## Nb4GaGeC2 in P-6m2
DFT-HSE06 results
remark: doubtful: it includes the strain energy of another functional's geometry
formation enthalpy: -0.67 eV atom⁻¹